Simulation summary

Formula & Case & Functional & Remark & Result \\
\hline
amorphous HfO2 with 6.7 OH per nm² & tetrakis(dimethylamido)zirconium adsorbed, 1.19 nm² cell & transition-state theory on r2SCAN+rVV10 & not checked against measurements; one patch of a glass that a learned potential made & Arrhenius activation energy of molecular desorption (250 °C) 0.94 eV; log10 of the prefactor of molecular desorption in s⁻¹ (250 °C) 19.8; log10 of the rate constant of molecular desorption in s⁻¹ (150 °C) 8.6; log10 of the rate constant of molecular desorption in s⁻¹ (250 °C) 10.7; log10 of the rate constant of molecular desorption in s⁻¹ (350 °C) 12.2 \\
amorphous SiO2 with 4.1 OH per nm² & (cyclopentadienyl)trimethoxohafnium adsorbed on a full inhibitor layer of (dimethylamino)trimethylsilane (bound by SiMe3(NMe2) + H* → SiC3H9* + C2H7N; 2.8 per nm²), 1.45 nm² cell & transition-state theory on HSE06-D3(BJ)//r2SCAN+rVV10 & not checked against measurements; one patch of a glass that a learned potential made; the slab has a lower form; with estimated vibrations & Arrhenius activation energy of molecular desorption (250 °C) 0.65 eV; log10 of the rate constant of molecular desorption in s⁻¹ (150 °C) 10.5; log10 of the rate constant of molecular desorption in s⁻¹ (250 °C) 12.0; log10 of the rate constant of molecular desorption in s⁻¹ (350 °C) 13.0 \\
bare Mo(110) & tricarbonyl(cycloheptatriene)molybdenum adsorbed, 1.12 nm² cell & transition-state theory on r2SCAN+rVV10 & the adsorbed molecule has a nearly broken bond & Arrhenius activation energy of molecular desorption (250 °C) 6.10 eV; log10 of the prefactor of molecular desorption in s⁻¹ (250 °C) 20.7; log10 of the rate constant of molecular desorption in s⁻¹ (150 °C) -52.1; log10 of the rate constant of molecular desorption in s⁻¹ (250 °C) -38.1; log10 of the rate constant of molecular desorption in s⁻¹ (350 °C) -28.7; log10 of the rate constant of molecular desorption in s⁻¹ (450 °C) -21.9 \\
a-Al₂O₃ (7.2 OH/nm²) & MoCl5 adsorbed on a full inhibitor layer of CF3C2H4SH (bound by CF3C2H4SH + OH* → C3H4SF3* + H2O; 2.7 per nm²), less one molecule per cell,, 1.11 nm² cell & transition-state theory on rev-vdW-DF2//r2SCAN+rVV10 & not checked against measurements; one patch of a glass that a learned potential made; the slab has a lower form; with estimated vibrations & Arrhenius activation energy of molecular desorption (400 °C) 1.66 eV; log10 of the rate constant of molecular desorption in s⁻¹ (250 °C) 3.4; log10 of the rate constant of molecular desorption in s⁻¹ (400 °C) 7.0; log10 of the rate constant of molecular desorption in s⁻¹ (550 °C) 9.2 \\
clean platinum (111) surface & HfCl4 adsorbed, 1.07 nm² cell & transition-state theory on r2SCAN+rVV10 & its electronic state is in doubt & Arrhenius activation energy of molecular desorption (250 °C) 1.90 eV; log10 of the prefactor of molecular desorption in s⁻¹ (250 °C) 17.1; log10 of the rate constant of molecular desorption in s⁻¹ (150 °C) -5.6; log10 of the rate constant of molecular desorption in s⁻¹ (250 °C) -1.2; log10 of the rate constant of molecular desorption in s⁻¹ (350 °C) 1.7; log10 of the rate constant of molecular desorption in s⁻¹ (450 °C) 3.8 \\
a-Si₃N₄ with 4.3 NH₂/nm² and 4.3 NH/nm² & bis(ethylcyclopentadienyl)ruthenium adsorbed on a full inhibitor layer of acetic acid (bound by AcOH + NH2* → C2H3O2* + NH3; 4.3 per nm²), 1.16 nm² cell & transition-state theory on HSE06-D3(BJ)//r2SCAN+rVV10 & not checked against measurements; one patch of a glass that a learned potential made; the slab has a lower form; with estimated vibrations & Arrhenius activation energy of molecular desorption (250 °C) 0.69 eV; log10 of the rate constant of molecular desorption in s⁻¹ (150 °C) 9.9; log10 of the rate constant of molecular desorption in s⁻¹ (250 °C) 11.6; log10 of the rate constant of molecular desorption in s⁻¹ (350 °C) 12.6 \\
bare TiN(100) surface & octylphosphonic acid adsorbed, 1.78 nm² cell & transition-state theory on r2SCAN+rVV10 & not checked against measurements; crowded by its periodic images; the adsorbed molecule has all but reacted & Arrhenius activation energy of molecular desorption (250 °C) 2.17 eV; log10 of the prefactor of molecular desorption in s⁻¹ (250 °C) 22.8; log10 of the rate constant of molecular desorption in s⁻¹ (150 °C) -3.1; log10 of the rate constant of molecular desorption in s⁻¹ (250 °C) 1.9; log10 of the rate constant of molecular desorption in s⁻¹ (350 °C) 5.2; log10 of the rate constant of molecular desorption in s⁻¹ (450 °C) 7.6 \\
amorphous Ta2O5 with 4.7 OH per nm² & bis(ethylcyclopentadienyl)ruthenium adsorbed on a full inhibitor layer of aniline (bound by aniline + OH* → C6H6N* + H2O; 3.9 per nm²), less one molecule per cell,, 1.27 nm² cell & transition-state theory on r2SCAN+rVV10 & not checked against measurements; crowded by its periodic images; one patch of a glass that a learned potential made; the slab has a lower form; with estimated vibrations & Arrhenius activation energy of molecular desorption (250 °C) 0.64 eV; log10 of the prefactor of molecular desorption in s⁻¹ (250 °C) 18.2; log10 of the rate constant of molecular desorption in s⁻¹ (150 °C) 10.6; log10 of the rate constant of molecular desorption in s⁻¹ (250 °C) 12.1; log10 of the rate constant of molecular desorption in s⁻¹ (350 °C) 13.1 \\
clean ruthenium (0001) surface & tricarbonyl(2,3-dimethylbutadiene)ruthenium adsorbed on a full inhibitor layer of aniline (bound by aniline → C6H6N* + ½ H2; 1.9 per nm²), 1.57 nm² cell & transition-state theory on r2SCAN+rVV10 & not checked against measurements; it binds more strongly between the inhibitors; with estimated vibrations & Arrhenius activation energy of molecular desorption (250 °C) 0.77 eV; log10 of the prefactor of molecular desorption in s⁻¹ (250 °C) 18.4; log10 of the rate constant of molecular desorption in s⁻¹ (150 °C) 9.2; log10 of the rate constant of molecular desorption in s⁻¹ (250 °C) 11.0; log10 of the rate constant of molecular desorption in s⁻¹ (350 °C) 12.2 \\
clean tungsten (110) surface & HfCl4 adsorbed on a full inhibitor layer of benzotriazole (bound by benzotriazole → C6H5N3*; 2.0 per nm²), less one molecule per cell,, 1.48 nm² cell & transition-state theory on r2SCAN+rVV10 & not checked against measurements; with estimated vibrations & Arrhenius activation energy of molecular desorption (250 °C) 3.17 eV; log10 of the prefactor of molecular desorption in s⁻¹ (250 °C) 18.3; log10 of the rate constant of molecular desorption in s⁻¹ (150 °C) -19.4; log10 of the rate constant of molecular desorption in s⁻¹ (250 °C) -12.2; log10 of the rate constant of molecular desorption in s⁻¹ (350 °C) -7.3 \\
bare Cu(111) & HfCl4 adsorbed on a full inhibitor layer of acetylacetone (enol) (bound by Hacac → C5H7O2* + ½ H2; 2.7 per nm²), less one molecule per cell,, 1.48 nm² cell & transition-state theory on optB88-vdW//r2SCAN+rVV10 & not checked against measurements; its electronic state is in doubt; the inhibitors move aside, over an unknown barrier; with estimated vibrations & Arrhenius activation energy of molecular desorption (250 °C) 1.94 eV; log10 of the rate constant of molecular desorption in s⁻¹ (150 °C) -6.2; log10 of the rate constant of molecular desorption in s⁻¹ (250 °C) -1.8; log10 of the rate constant of molecular desorption in s⁻¹ (350 °C) 1.2 \\
native copper oxide modeled as Cu₂O(100) with 5.6 bridging OH nm⁻² & bis(ethylcyclopentadienyl)ruthenium adsorbed on a full inhibitor layer of acetic acid (bound by AcOH + OH* → C2H3O2* + H2O; 5.6 per nm²), less one molecule per cell,, 1.43 nm² cell & transition-state theory on optB88-vdW//r2SCAN+rVV10 & not checked against measurements; with estimated vibrations & Arrhenius activation energy of molecular desorption (250 °C) 0.82 eV; log10 of the rate constant of molecular desorption in s⁻¹ (150 °C) 8.4; log10 of the rate constant of molecular desorption in s⁻¹ (250 °C) 10.3; log10 of the rate constant of molecular desorption in s⁻¹ (350 °C) 11.6 \\